Computed values

PBE0-D3(BJ)//ωB97X-D3(BJ) predicts that the gas-phase formation of TaH(CH3)3Cl and GeH3Cl from Ta(CH3)3Cl2 and GeH4 via ligand exchange (remark: not checked against measurements) has a Δ‡H at 298 K (singlet PES, referenced to separated reactants) of 121.9 kJ/mol.